According to r²SCAN+U, Ca3Cd3CoO8 (R-3m, no. 166) has an electron effective mass of 1.60 electron masses.
According to r2SCAN, beryllium nitride (P63/mmc, no. 194) has an electron effective mass of 0.35 electron masses.
At the r2SCAN level, CsRbK2Sb2O5 (Cm, no. 8) shows an electron effective mass of 1.50 electron masses.
According to r²SCAN+rVV10, C22H28Cl6O2Sn2 (P-1, no. 2) has an electron effective mass of 2.50 electron masses.
According to r²SCAN+rVV10, C30H22Br8Cd2N4O12 (P-1, no. 2) has an electron effective mass of 3.00 electron masses.
According to r²SCAN+rVV10, Rb3NdTm2Se6 (C2/m, no. 12) has an electron effective mass of 0.52 electron masses.
According to r2SCAN, Sr2PdTiO6 (Fm-3m) has an electron effective mass of 0.38 electron masses.
According to r²SCAN+rVV10, Cs4GeCl6 (R-3c, no. 167) has an electron effective mass of 1.10 electron masses.